{"compound": "Fe8Zr3Mg", "space_group": "R3m", "method": "r2SCAN", "total magnetic moment per atom [μB per atom]": 1.20}